Crystal	Symmetry	Case	Method	Remark	Result
bare Co(0001) surface	-	Cl atom (bonded to 3 Co of the surface; one of 2 alike) of the adsorbed product of the step MoO2Cl* → MoO2* + Cl* (earlier: MoO2Cl2 dissociates at its bond to Cl), coverage = 1.19/nm2	r2SCAN ΔSCF on r2SCAN+rVV10 geometries	its lab check passed, but had no case like this; the product may have lower forms	core-level Cl 2p3/2 binding energy (from the Fermi level, calibrated to one measured line) 198.60 eV
CO* → C* + O* on Al/Ir-terminated IrAl(110)	-	-	harmonic transition-state theory on r2SCAN+rVV10//rev-vdW-DF2	the same calculation in rev-vdW-DF2 missed its lab check on barriers	log10 of the forward rate constant in s⁻¹ (200 °C) -19.1; log10 of the forward rate constant in s⁻¹ (300 °C) -13.7; log10 of the forward rate constant in s⁻¹ (400 °C) -9.8; log10 of the backward rate constant in s⁻¹ (300 °C, per site at unit coverages) 0.5; log10 of the reaction probability per collision from the gas (300 °C) -8.9
reaction Ni(acac)* → Ni* + acac* on Al/Ni-terminated NiAl(110)	-	acac: acetylacetonate	rev-vdW-DF2	-	Ni-O distance in the transition state (breaking bond) 2.27 Å; magnitude of the transition state's imaginary frequency (rigid slab) 26 cm-1; net Bader charge on the adsorbate in the transition state -1.34 e; zero-point correction to the forward barrier -0.05 eV
pristine Cu(111)	-	reaction C4H9S* + H2O → BuSH + OH* at a full inhibitor layer of butanethiol (bound by BuSH → C4H9S* + ½ H2; 6.1 per nm²), surface cell area 1.48 nm²	rev-vdW-DF2//r2SCAN+rVV10	r2SCAN+rVV10 missed its lab check on layers' densities and losses; a higher saddle may lie on the way	transition-state energy (relative to the separated reactants) 0.96 eV; largest barrier from a minimum on the path itself 0.75 eV
the gas-phase dissociative electron attachment e⁻ + PtOBr2 → PtOBr⁻ + Br	-	-	ωB97M-V//ωB97X-D3(BJ)	not checked against measurements; a ground state's spin is unsure	thermochemical threshold energy at 0 K -1.96 eV
C	Fd-3m	interstitial F, neutral, 1 unpaired electron, 1e20 defects/cm³	PBEsol (partly with r2SCAN force constants) + T-matrix and Boltzmann transport	the same calculation in r2SCAN missed its lab check; leaves out scattering by the defect's spin or reorientation; from a small supercell, whose images affect the defect strongly; rough, as an atom is too loosely held to be harmonic	lattice thermal conductivity at 300 K (with only the defect's force-constant change, as if it had no mass) 661 W/(m K)
Si dangling bond (backed by three Si) near the interface of HfO2/SiO2 on Si(001) (model 2)	-	0.6 Å into the Si from interface 1, the upper (001) face of Si against SiO2, total charge 0, reaction: Si• + H2 → Si-H + H	r2SCAN+rVV10 + transition-state theory with a kT/h prefactor	one path at one site in one model; the same calculation in HSE06 missed its lab check	log10 of the zero-point-corrected forward rate per second (at 125 °C) -0.2; log10 of the zero-point-corrected forward rate per second (at 400 °C) 5.4
gas-phase reaction Ge(OtBu)4 + HF → GeF(OtBu)3 + tBuOH	-	-	transition-state theory on r2SCAN-D4//PBE0-D3(BJ)	not checked against measurements; the barrier from the reactants' complex may be much higher	log10 of the rate per molecule in s⁻¹ under 100 Pa of the co-reactant (200 °C) -0.3; log10 of the rate per molecule in s⁻¹ under 100 Pa of the co-reactant (300 °C) 0.2; log10 of the rate per molecule in s⁻¹ under 100 Pa of the co-reactant (400 °C) 0.6